| formula | space group | method | ΔHf [eV per atom] |
|---|---|---|---|
| AgAlGeSeS3 | P1 | GGA-PBEsol | -0.55 |
| CaBiSbF8 | Cm | r2SCAN+D3(BJ) | -2.99 |